magnesium metasilicate post-perovskite (Cmcm, No. 63); py-sc-fermi, on r2SCAN's energies with HSE06's band edges; E_C − E_F at room temperature 1.78 eV; log10 of the dissolved donor concentration in cm⁻³ 20.3